DFT results

Crystal  Symmetry  System  Method  Remark  Result
h-boron nitride  P63/mmc  Ni_B center  r²SCAN+rVV10  this charge state isn't settled  d_min(Ni–N), q = +1 1.77 angstrom; Δr(Ni) from the lattice site, q = +1 0.98 angstrom; d_min(Ni–N), q = 0 1.81 angstrom; Δr(Ni) from the lattice site, q = 0 1.09 angstrom
alpha-gallium(III) nitride  -  Ni_Ga center  HSE06  -  d_min(Ni–N), q = -1 2.00 angstrom; Δr(Ni) from the lattice site, q = -1 0.06 angstrom